DFT results

At the PBE0 level, CaF$_4$Mg in I4$_1$md, #109 shows a calculated energy band gap of 9.67 eV.